Computed values

| crystal | case | method | remark | result |
|---|---|---|---|---|
| Gd-doped polar orthorhombic HfO2 (Pca2₁) with Gd on 6.25% of cation sites and charge-compensating vacancies on 1.56% of O sites | unstressed, one Hf30Gd2O63 SQS, +P to −P along the lowest unconstrained path located, 32 f.u. switched | r2SCAN+rVV10 | not checked against measurements | energy barrier for polarization reversal 49.3 meV per formula unit |
| pristine Co(0001) | surface Co atom (bonded to 9 Co, and to O of the adsorbate; 0.1 Å above the adsorbate-free surface's top heavy atom; one of 3 alike) beside reacted N2O (split into N2 (on Co) and O (on Co)), at a coverage of 1.19/nm² | PBEsol ΔSCF on r2SCAN+rVV10 geometries | its calibration, in a metal, may not carry over; other products may be lower; about the mean of a spin-split line | BE(Co 2p3/2) relative to the Fermi edge with single-line experimental calibration 778.34 eV |